According to r2SCAN+D3(BJ), the point defect Al$_{\mathrm{Ga}}$ in GaSBr (Pmn2$_{1}$) (1 in 8) has a substitution energy of -1.10 eV.